Relaxed structures from a DFT study of a Ge vacancy near the interface of HfO2/SiO2 on Si0.5Ge0.5(001) strained to Si

They can include metastable forms and reference structures, such as a clean host or a free molecule. Learned potentials proposed many of the starting structures, and made any amorphous part.

A periodic cell (Ge39H4Hf33O130Si82, charge -2), relaxed in HSE06:
288
Lattice="10.8885 0 0 0 10.8885 0 1.0953 -0.3708 38.3968" pbc="T T T"
O 8.302 8.051 0.044
Si 4.012 3.787 0.19
Si 9.442 9.203 0.17
Si 1.584 1.669 0.283
Si 1.947 6.995 0.259
Si 4.012 9.371 0.258
Si 7.194 6.91 0.364
Si 7.453 1.738 0.455
Si 9.081 3.538 0.466
Si 2.806 0.021 1.519
Si 0.178 8.034 1.462
Si 5.613 2.67 1.567
Si 2.991 5.415 1.588
Ge 5.576 8.151 1.555
Si 8.439 10.854 1.588
Ge 0.047 2.717 1.685
Si 8.277 5.339 1.695
Si 4.223 1.304 2.938
Ge 1.514 9.441 2.91
Ge 1.52 4.119 2.997
Si 9.733 6.711 2.955
Ge 4.29 6.755 3.05
Ge 6.987 9.524 2.973
Ge 9.722 1.238 3.124
Ge 6.901 4.008 3.084
Si 2.884 2.666 4.327
Si 8.355 8.085 4.317
Si 8.323 2.647 4.442
Si 0.131 5.407 4.43
Si 2.893 8.14 4.377
Si 5.549 10.832 4.372
Ge 5.605 5.397 4.522
Ge 0.222 10.757 4.477
Ge 1.579 1.332 5.827
Ge 6.949 1.263 5.797
Ge 4.162 4.001 5.827
Si 9.676 4.018 5.813
Ge 1.541 6.758 5.78
Ge 9.643 9.413 5.816
Si 4.239 9.466 5.801
Ge 7.035 6.793 5.851
Si 2.919 -0.063 7.212
Ge 5.584 2.646 7.22
Si 11.011 2.652 7.201
Si 2.873 5.415 7.218
Si 8.356 5.368 7.233
Si 5.576 8.107 7.218
Ge 11.041 8.072 7.238
Si 8.311 10.797 7.214
Si 9.65 1.28 8.578
Ge 1.521 4.024 8.581
Ge 6.949 4.039 8.642
Si 4.238 6.729 8.618
Ge 6.984 9.414 8.643
Ge 1.537 9.475 8.624
Ge 4.23 1.285 8.665
Ge 9.668 6.725 8.687
Si 8.306 2.614 9.982
Si 2.905 2.73 10.01
Si 2.92 8.101 10.011
Si 10.951 10.779 9.967
Ge 5.661 -0.055 10.066
Si 5.52 5.353 10.05
Ge 11.078 5.367 10.075
Si 8.302 8.049 10.121
Ge 1.528 1.248 11.229
Ge 9.619 3.992 11.39
Ge 6.932 1.39 11.521
Si 4.258 3.971 11.506
Ge 6.981 6.557 11.508
Ge 1.563 6.8 11.479
Ge 4.3 9.417 11.453
Si 9.629 9.479 11.464
Si 2.919 0.025 12.671
Ge 11.007 2.522 12.671
Si 10.983 8.128 12.835
Si 8.308 -0.02 12.885
Si 2.925 5.41 12.862
Ge 5.704 8.058 12.925
Si 5.766 2.889 12.995
Si 8.235 5.094 12.986
Ge 1.373 4.04 14.026
Ge 1.522 9.598 14.039
Si 4.238 1.372 14.069
Si 9.573 6.747 14.112
Ge 9.509 1.487 14.296
Ge 4.293 6.713 14.394
Ge 7.012 9.547 14.427
Si 2.589 2.519 15.325
Si 8.415 3.605 15.28
Si 10.466 4.975 15.284
Si 4.994 10.449 15.421
Si 11.316 0.279 15.501
Si 3.249 8.732 15.475
O 7.004 4.459 15.652
Si 8.247 7.888 15.735
Si 6.015 5.726 15.816
O 1.528 1.416 15.917
O 6.957 6.996 16.18
H 11.166 5.376 16.521
O 8.277 2.621 16.691
O 3.082 3.322 16.682
H 5.237 -0.022 16.837
O 11.199 10.326 16.93
O 2.505 8.705 16.987
O 5.151 5.477 17.178
O 8.992 8.11 17.223
Si 1.312 9.415 17.826
Si 7.964 2.83 18.239
Si 2.641 3.396 18.222
O 6.529 3.566 18.445
O 1.146 4.035 18.426
O 10.087 5.985 18.419
Si 5.348 4.66 18.525
Si 9.836 7.576 18.489
O 11.268 8.309 18.562
O 2.696 1.908 18.836
O 9.318 3.543 18.853
O 3.862 4.174 18.983
Si 10.592 4.556 18.986
O 2.007 10.271 19.029
O 7.691 1.481 19.114
O 5.918 5.634 19.7
Si 2.098 0.791 19.796
O 9.047 7.846 19.939
O 0.601 1.311 20.194
O 6.734 10.149 20.252
Si 7.602 0.634 20.472
O 10.82 4.773 20.573
O 9.162 0.304 20.84
O 2.965 0.661 21.16
Si 6.419 5.225 21.17
Si 10.451 1.082 21.371
O 7.869 4.592 21.456
Si 9.244 8.045 21.527
Hf 6.071 8.845 21.543
O 7.065 1.328 21.841
O 5.336 4.187 21.823
O 6.418 6.702 21.873
O 3.321 5.821 21.999
O 10.399 8.994 21.966
Hf 9.773 4.52 22.135
O 10.107 2.463 22.231
O 4.239 8.29 22.242
O 7.891 8.611 22.345
O 9.366 6.633 22.387
O 2.868 3.225 22.504
Si 3.928 4.423 22.531
O 1.635 7.773 22.462
O 11.138 0.338 22.646
Si 3.089 7.249 22.696
O 5.521 10.289 22.846
Hf 3.149 1.101 23.054
Hf 0.766 9.292 23.441
O 11.325 4.871 23.487
Hf 7.629 6.683 23.643
O 2.668 10.024 23.59
Hf 6.629 0.928 23.743
O 4.916 1.966 23.851
O 1.631 1.881 24.058
O 3.885 4.646 24.188
O 6.522 5.056 24.164
Hf 10.488 1.597 24.256
O 8.452 2.035 24.285
O 8.905 4.925 24.283
O 3.407 7.257 24.369
O 5.943 7.651 24.415
Hf 4.527 9.246 24.412
Hf 1.886 3.888 24.504
O 10.692 -0.226 25.044
Hf 10.475 6.093 25.049
O 11.525 7.884 24.975
O 8.782 7.496 25.11
O 6.281 10.232 25.162
Hf 7.551 3.655 25.333
Hf 5.096 5.967 25.321
O 3.762 0.382 25.4
O 11.043 3.112 25.583
O 6.616 1.739 25.796
O 1.421 5.539 25.79
Hf 4.583 2.227 25.994
O 2.761 3.053 26.217
O 5.636 4.053 26.268
Hf 2.217 7.37 26.324
O 3.767 8.829 26.326
O 6.75 6.313 26.667
O 3.805 6.075 26.834
O 8.666 9.807 26.83
O 9.833 6.042 26.929
Hf 6.886 -0.19 27.023
Hf 8.351 7.621 27.101
Hf 10.587 10.466 27.096
O 1.51 0.811 27.174
O 8.035 3.791 27.232
O 1.338 9.162 27.192
Hf 3.082 10.515 27.223
O 9.979 1.49 27.358
Hf 0.986 2.748 27.473
O 4.751 0.955 27.657
O 6.542 8.893 27.864
Hf 6.559 4.952 28.22
O 10.022 7.972 28.346
O 2.001 6.95 28.387
O 7.306 1.182 28.47
O 10.432 3.947 28.518
O 2.281 3.829 28.635
Hf 8.921 2.53 28.694
O 4.951 3.733 28.808
Hf 3.429 5.508 28.812
O 8.074 6.203 28.874
Hf 10.004 5.889 29.064
O 5.264 6.446 29.162
O 2.829 9.756 29.196
O 10.678 10.363 29.179
Hf 0.881 8.541 29.296
Hf 5.642 1.914 29.511
O 0.965 1.903 29.672
O 7.342 3.486 29.728
Hf 5.807 8.385 29.693
O 5.459 10.539 29.977
O 3.771 1.545 30.199
O 11.117 6.958 30.424
Hf 2.402 3.006 30.511
O 9.311 1.889 30.578
O 2.94 5.138 30.692
O 7.414 8.239 30.677
Hf 3.663 10.408 30.846
Hf 10.938 0.511 30.894
O 9.585 4.663 31.077
O 4.468 8.523 31.211
O 0.932 9.378 31.204
O 5.894 2.517 31.562
Hf 7.972 3.255 31.719
O 1.988 0.861 31.907
O 1.109 3.707 31.975
Si 7.754 8.418 32.244
Si 10.625 4.506 32.291
O 3.553 3.408 32.37
O 7.113 4.933 32.403
O 9.212 7.854 32.49
Hf 11.201 7.884 32.47
O 9.922 0.111 32.583
O 2.44 7.234 32.573
O 7.511 9.962 32.622
Si 4.867 2.615 32.832
Hf 2.559 5.205 32.774
O 7.855 1.711 32.933
O 11.282 5.826 32.93
O 3.247 9.853 33.013
O 6.556 7.6 33.065
Si 8.454 0.255 33.235
O 4.283 1.128 33.168
Si 2.775 0.486 33.303
O 4.775 5.971 33.25
Hf 4.095 7.969 33.283
O 9.823 3.582 33.39
Si 6.422 5.953 33.411
O 5.451 3.31 34.18
O 11.195 8.716 34.264
O 1.941 0.779 34.609
O 2.493 5.209 34.724
O 7.218 5.847 34.823
O 8.301 0.062 34.85
Si 10.021 3.417 35.061
O 3.461 7.614 35.129
O 11.544 2.864 35.401
O 3.51 2.504 35.638
O 8.82 2.486 35.558
O 9.663 4.896 35.579
O 9.288 7.439 35.566
Si 5.135 2.768 35.711
Si 10.778 8.121 35.704
O 6.227 1.544 35.798
Si 1.983 1.923 35.772
Si 8.515 6.038 35.802
Si 2.486 6.449 35.762
Si 7.838 1.225 35.876
O 11.864 6.968 36.011
O 5.459 3.735 36.974
O 10.833 9.165 36.965
O 1.897 1.192 37.204
O 2.884 5.862 37.215
O 7.895 5.927 37.287
O 8.152 0.758 37.368
H 5.706 9.547 37.405
H 10.616 3.559 37.508
O 3.982 7.89 38.223
O 3.929 2.302 38.386

A periodic cell (Ge39H4Hf33O130Si82, charge +2), relaxed in HSE06:
288
Lattice="10.8885 0 0 0 10.8885 0 1.0953 -0.3708 38.3968" pbc="T T T"
O 2.845 2.725 0.11
Si 9.468 9.249 0.148
Si 4.031 3.835 0.175
Si 1.974 7.038 0.23
O 8.319 8.108 0.159
Si 1.592 1.713 0.29
Si 4.034 9.441 0.275
Si 7.475 1.788 0.442
Si 7.217 6.944 0.363
Si 9.104 3.605 0.486
Si 0.205 8.083 1.476
Si 8.465 0.021 1.6
Si 2.825 0.081 1.569
Si 5.637 2.724 1.59
Si 3.01 5.466 1.601
Ge 5.603 8.21 1.578
Ge 0.061 2.776 1.721
Si 8.296 5.392 1.75
Ge 1.519 9.495 2.928
Si 4.245 1.373 2.968
Ge 1.543 4.184 3.009
Ge 4.29 6.827 3.048
Si 9.767 6.777 2.978
Ge 7.01 9.591 2.984
Ge 9.726 1.3 3.139
Ge 6.893 4.073 3.111
Si 5.58 0.014 4.408
Si 2.897 2.736 4.37
Si 8.373 8.148 4.351
Si 2.911 8.208 4.435
Si 8.343 2.73 4.492
Si 0.17 5.477 4.471
Ge 0.227 10.816 4.524
Ge 5.583 5.465 4.571
Ge 6.965 1.348 5.827
Si 9.706 4.104 5.842
Ge 1.586 6.813 5.844
Si 4.269 9.54 5.83
Ge 1.581 1.406 5.857
Ge 4.136 4.085 5.892
Ge 7.043 6.851 5.867
Ge 9.651 9.477 5.857
Si 2.934 0.01 7.238
Si 11.033 2.746 7.249
Si 8.336 0.011 7.278
Ge 5.602 2.746 7.285
Si 8.372 5.439 7.27
Ge 11.062 8.13 7.309
Si 5.6 8.166 7.255
Si 2.888 5.491 7.385
Si 9.691 1.386 8.626
Ge 6.982 9.507 8.646
Ge 4.223 1.382 8.684
Ge 1.431 4.128 8.726
Ge 6.994 4.118 8.7
Si 4.365 6.788 8.741
Ge 9.657 6.793 8.738
Ge 1.571 9.548 8.65
Si 11.027 0.026 9.991
Si 2.918 8.129 10.032
Ge 5.6 -0.031 10.087
Si 8.296 2.663 10.063
Si 2.93 2.846 10.069
Si 8.37 8.236 10.138
Si 5.786 5.503 10.248
Ge 10.855 5.379 10.318
Ge 1.534 1.398 11.293
Ge 6.966 1.322 11.514
Si 4.312 4.146 11.495
Ge 1.525 6.841 11.466
Ge 4.258 9.452 11.476
Si 9.708 9.623 11.454
Ge 9.24 4.024 11.776
Ge 7.326 6.857 11.805
Si 2.894 0.073 12.723
Ge 10.972 2.616 12.788
Si 10.998 8.216 12.809
Si 5.607 2.732 12.881
Si 2.945 5.52 12.864
Si 8.311 -0.052 12.954
Ge 5.674 8.184 13.042
Si 9.278 6.872 13.726
Si 7.181 4.135 13.882
Ge 1.448 4.14 14.033
Ge 1.594 9.561 14.092
Si 4.194 1.356 14.192
Ge 9.716 1.24 14.337
Ge 4.213 6.823 14.445
Ge 6.983 9.604 14.564
Si 10.557 5.333 15.01
Si 2.554 2.557 15.379
Si 8.597 3.017 15.393
Si 6.005 5.659 15.508
Si 0.537 0.166 15.573
Si 3.274 8.77 15.585
Si 5.001 10.503 15.586
Si 8.238 7.85 15.71
O 9.659 4.203 15.798
O 1.526 1.411 15.903
H 11.08 6.34 15.97
O 7.058 6.777 16.023
O 7.891 2.429 16.719
O 3.08 3.316 16.689
O 5.474 4.988 16.876
H 5.223 0.081 16.982
O 2.511 8.667 17.037
O 11.226 10.266 16.972
O 9.033 8.022 17.129
Si 1.322 9.367 17.924
Si 2.611 3.416 18.242
Si 7.867 2.675 18.331
O 1.09 4.004 18.294
O 10.078 5.897 18.255
Si 5.393 4.569 18.445
Si 9.835 7.478 18.47
O 11.267 8.227 18.546
O 6.435 3.358 18.618
O 9.267 3.44 18.669
O 3.837 4.306 18.844
O 2.704 1.947 18.879
Si 10.524 4.472 18.906
O 2.034 10.282 19.031
O 7.704 1.298 19.115
O 5.982 5.629 19.519
Si 2.113 0.802 19.848
O 9.043 7.752 19.877
O 0.595 1.276 20.183
O 6.722 10.031 20.235
Si 7.611 0.486 20.511
O 10.733 4.674 20.473
O 9.189 0.196 20.802
Si 6.428 5.208 21.045
O 2.989 0.628 21.173
O 7.865 4.54 21.315
Si 10.439 1.019 21.367
Si 9.243 7.989 21.489
Hf 6.041 8.791 21.59
O 5.312 4.192 21.675
O 6.424 6.666 21.768
O 7.095 1.213 21.85
O 10.42 8.927 21.877
O 3.288 5.772 21.961
Hf 9.743 4.459 22.115
O 10.072 2.407 22.189
O 4.196 8.239 22.17
O 9.35 6.566 22.317
O 7.906 8.561 22.315
O 1.606 7.71 22.446
O 2.903 3.166 22.467
Si 3.94 4.386 22.48
O 11.115 0.28 22.637
Si 3.066 7.199 22.669
O 5.468 10.267 22.856
Hf 3.178 1.054 23.096
O 11.318 4.812 23.427
Hf 0.746 9.236 23.416
Hf 7.625 6.642 23.604
O 2.643 9.967 23.576
Hf 6.628 0.871 23.775
O 4.942 1.953 23.854
O 1.625 1.847 24.02
O 3.9 4.616 24.136
O 6.517 5.022 24.118
O 8.899 4.872 24.214
Hf 10.483 1.559 24.252
O 8.446 1.997 24.271
O 3.4 7.224 24.34
O 5.931 7.621 24.321
Hf 4.495 9.209 24.413
Hf 1.894 3.855 24.462
Hf 10.471 6.037 25.018
O 11.504 7.838 24.954
O 10.688 10.63 25.033
O 8.773 7.439 25.064
O 6.265 10.184 25.169
Hf 7.543 3.618 25.31
Hf 5.09 5.935 25.284
O 3.75 0.359 25.354
O 11.044 3.088 25.554
O 1.424 5.5 25.74
O 6.622 1.697 25.802
Hf 4.586 2.207 25.998
O 2.76 3.027 26.181
O 5.632 4.027 26.231
Hf 2.202 7.332 26.303
O 3.755 8.795 26.312
O 6.742 6.288 26.628
O 3.8 6.043 26.806
O 8.662 9.772 26.805
O 9.832 6.005 26.896
Hf 6.884 -0.23 27.029
Hf 8.351 7.59 27.067
Hf 10.578 10.442 27.083
O 1.505 0.792 27.163
O 8.028 3.763 27.209
O 1.33 9.136 27.169
Hf 3.069 10.488 27.202
O 9.977 1.47 27.341
Hf 0.982 2.73 27.448
O 4.734 0.92 27.642
O 6.557 8.848 27.861
Hf 6.554 4.933 28.192
O 10.027 7.939 28.313
O 1.975 6.905 28.362
O 7.299 1.152 28.469
O 10.428 3.924 28.509
O 2.286 3.795 28.623
Hf 8.914 2.506 28.676
O 4.953 3.695 28.775
Hf 3.423 5.483 28.788
O 8.076 6.181 28.844
Hf 10.007 5.873 29.033
O 5.261 6.417 29.146
O 2.822 9.722 29.168
O 10.67 10.336 29.171
Hf 0.88 8.522 29.272
Hf 5.637 1.888 29.497
O 0.964 1.88 29.681
O 7.338 3.469 29.715
Hf 5.821 8.354 29.688
O 5.441 10.496 29.954
O 3.775 1.518 30.214
O 11.1 6.955 30.423
Hf 2.403 2.983 30.503
O 9.298 1.864 30.572
O 2.936 5.125 30.681
O 7.423 8.233 30.692
Hf 3.644 10.374 30.82
Hf 10.933 0.494 30.881
O 9.585 4.631 31.096
O 4.468 8.495 31.211
O 0.963 9.367 31.188
O 5.907 2.489 31.566
Hf 7.971 3.239 31.695
O 1.994 0.854 31.925
O 1.126 3.698 31.983
Si 10.64 4.494 32.296
Si 7.764 8.424 32.255
O 3.571 3.409 32.369
O 7.133 4.913 32.435
Hf 11.208 7.871 32.433
O 9.223 7.866 32.523
O 9.937 0.1 32.594
O 2.452 7.228 32.579
O 7.515 9.966 32.651
Si 4.879 2.609 32.827
Hf 2.57 5.2 32.752
O 11.294 5.822 32.928
O 7.883 1.727 32.975
O 3.273 9.853 33.021
O 6.57 7.596 33.081
Si 8.471 0.259 33.24
O 4.291 1.147 33.236
Si 2.792 0.482 33.306
O 4.79 5.964 33.272
Hf 4.118 7.968 33.255
O 9.871 3.58 33.432
Si 6.437 5.95 33.417
O 5.46 3.316 34.188
O 11.236 8.692 34.266
O 1.971 0.783 34.636
O 2.488 5.215 34.733
O 8.33 0.074 34.875
O 7.236 5.853 34.85
Si 10.052 3.429 35.072
O 3.486 7.632 35.143
O 11.564 2.874 35.479
O 8.863 2.505 35.631
O 9.689 4.899 35.634
O 9.318 7.449 35.629
O 3.535 2.513 35.722
Si 5.155 2.778 35.698
Si 2.512 6.469 35.736
Si 10.816 8.119 35.691
O 6.256 1.573 35.85
Si 2.005 1.932 35.776
Si 8.54 6.043 35.798
Si 7.867 1.245 35.871
O 11.903 6.996 36.097
O 5.472 3.752 36.991
O 10.842 9.188 36.972
O 1.918 1.213 37.245
O 2.94 5.895 37.22
O 7.93 5.952 37.318
O 8.16 0.783 37.398
H 5.727 9.636 37.438
H 10.682 3.692 37.57
O 4.007 7.954 38.295
